Computed values

| Formula | Space group | System | Method | Remark | Result |
|---|---|---|---|---|---|
| K2AgIrCl6 | P-3m1 | - | r2SCAN+rVV10 with independent particles and HSE06's gap | - | Abbe number 30.5; spread of the onset of absorption between polarisations 0.00 eV; electronic permittivity by independent particles 3.26; limiting solar efficiency of a film 500 nm thick 0.6 %; absorption coefficient at 589 nm 0.00 per μm |
| Sc6GeSe5 (10-1) surface | #12 | - | GGA-PBEsol | - | surface energy 0.6 J/m2 |
| Mg2ZrCu | I4/mmm | (100) surface | r²SCAN | - | work function 3.6 eV |
| petedunnite (CaZnSi2O6) | - | (010) surface plane | r²SCAN | - | surface energy 0.9 J/m2 |
| HfIn | #166 | - | r²SCAN | - | density 10.96 g/cm³; energy above competing phases 134 meV/atom; cohesive energy 4.50 eV/atom; states at Fermi level 0.73 per eV per atom |
| BaSiO3 | P212121 | temperature: 150 | r²SCAN | - | lattice thermal conductivity in its best direction at 150 K by the Boltzmann equation in r2SCAN 2.71 W/(m K); mean lattice thermal conductivity with one isotope of each element at 150 K by the Boltzmann equation in r2SCAN 1.63 W/(m K); share of the heat-carrying phonons' scattering that is by four-phonon collisions at 150 K by the Boltzmann equation in r2SCAN 20.3 %; free path beyond which half of the heat is carried at 150 K by the Boltzmann equation in r2SCAN 10.7 nm; lattice thermal conductivity along a at 150 K by the Boltzmann equation in r2SCAN 2.71 W/(m K); lattice thermal conductivity along b at 150 K by the Boltzmann equation in r2SCAN 1.04 W/(m K) |
| rock-salt MgS | #225 | start: r²SCAN | G0W0 from r2SCAN | - | least direct gap by G0W0 from r2SCAN 5.65 eV; excess of the least direct gap over the band gap by G0W0 from r2SCAN 0.89 eV |
| CdIn2GeN4 (102) surface | #121 | - | r2SCAN+rVV10 | - | ionization energy 5.4 eV |
| Tb2Co2In | #65 | - | r²SCAN | 4f moments left out | largest atomic moment 1.53 μB; magnetisation 0.00 T; size of the spin polarisation at Fermi level 0.00 %; lead of parallel spins over the best other order -30 meV per magnetic atom |
| KTlPb | #74 | - | r²SCAN | - | volume 34 Å³/atom |
| Cu2AlBS4 | #82 | - | HSEsol | - | volume 16 Å³/atom |
| Mg2Si2Sb3P | #5 | - | HSE | - | calculated band gap 1.4 eV |